monoclinic Y6PN2S2 (space group C2/m, No. 12)
functional: r2SCAN meta-GGA
mean Bader basin volume (Y): 17.5 Å³
mean Bader basin volume (P): 29.0 Å³
mean Bader basin volume (N): 17.9 Å³
mean Bader basin volume (S): 25.9 Å³

orthorhombic Y5Pt2Au2 (space group Cmce, No. 64)
functional: r2SCAN meta-GGA
mean Bader basin volume (Y): 16.2 Å³
mean Bader basin volume (Pt): 31.9 Å³
mean Bader basin volume (Au): 36.5 Å³

tetragonal Rh6PdPt2 (space group P4_2/mnm, No. 136)
functional: r2SCAN meta-GGA
mean Bader basin volume (Rh): 13.7 Å³
mean Bader basin volume (Pd): 13.9 Å³
mean Bader basin volume (Pt): 15.9 Å³

rhombohedral Rb4ScNp3S8 (space group R-3m, No. 166)
functional: r2SCAN+rVV10
mean Bader basin volume (Rb): 27.4 Å³
mean Bader basin volume (Sc): 10.9 Å³
mean Bader basin volume (Np): 21.2 Å³
mean Bader basin volume (S): 31.9 Å³

UNi2In (space group Fm-3m)
functional: r2SCAN meta-GGA
mean Bader basin volume (U): 19.7 Å³
mean Bader basin volume (Ni): 15.2 Å³
mean Bader basin volume (In): 18.2 Å³

monoclinic Cu2Cr3NbS8 (space group C2, No. 5)
functional: r2SCAN meta-GGA
mean Bader basin volume (Cu): 13.5 Å³
mean Bader basin volume (Cr): 9.7 Å³
mean Bader basin volume (Nb): 11.9 Å³
mean Bader basin volume (S): 22.2 Å³

CuAl5Te8 (space group C2)
functional: r2SCAN+rVV10
mean Bader basin volume (Cu): 17.0 Å³
mean Bader basin volume (Al): 8.7 Å³
mean Bader basin volume (Te): 45.2 Å³

tetragonal SrIn6Sn2 (space group P4/mmm, No. 123)
functional: r2SCAN meta-GGA
mean Bader basin volume (Sr): 22.2 Å³
mean Bader basin volume (In): 27.3 Å³
mean Bader basin volume (Sn): 36.5 Å³

trigonal Pb3MgTa2O9 (space group P-3m1, No. 164)
functional: r2SCAN meta-GGA
mean Bader basin volume (Pb): 19.6 Å³
mean Bader basin volume (Mg): 4.5 Å³
mean Bader basin volume (Ta): 8.7 Å³
mean Bader basin volume (O): 12.8 Å³

nevskite (bismuth monoselenide) (space group P-3m1, No. 164)
functional: r2SCAN+rVV10
mean Bader basin volume (Bi): 28.1 Å³
mean Bader basin volume (Se): 32.0 Å³

orthorhombic Sr3Au2Al9 (space group Immm, No. 71)
functional: r2SCAN meta-GGA
mean Bader basin volume (Sr): 18.6 Å³
mean Bader basin volume (Au): 33.3 Å³
mean Bader basin volume (Al): 19.7 Å³

monoclinic Ba5Bi5O13 (space group C2, No. 5)
functional: r2SCAN meta-GGA
mean Bader basin volume (Ba): 24.7 Å³
mean Bader basin volume (Bi): 19.4 Å³
mean Bader basin volume (O): 15.4 Å³

hexagonal Zr2PdPtAl2 (space group P-6m2, No. 187)
functional: r2SCAN meta-GGA
mean Bader basin volume (Zr): 14.4 Å³
mean Bader basin volume (Pd): 24.9 Å³
mean Bader basin volume (Pt): 29.2 Å³
mean Bader basin volume (Al): 10.1 Å³

KLa(NH2)4 (space group C2/c)
functional: r2SCAN meta-GGA
mean Bader basin volume (K): 21.4 Å³
mean Bader basin volume (La): 20.5 Å³
mean Bader basin volume (N): 20.6 Å³
mean Bader basin volume (H): 5.6 Å³

Cd2Sb2O7 (space group Fd-3m)
functional: r2SCAN meta-GGA
mean Bader basin volume (Cd): 14.6 Å³
mean Bader basin volume (Sb): 8.7 Å³
mean Bader basin volume (O): 12.9 Å³

monoclinic Y4Mg5Ag (space group C2/m, No. 12)
functional: r2SCAN meta-GGA
mean Bader basin volume (Y): 22.1 Å³
mean Bader basin volume (Mg): 26.3 Å³
mean Bader basin volume (Ag): 38.3 Å³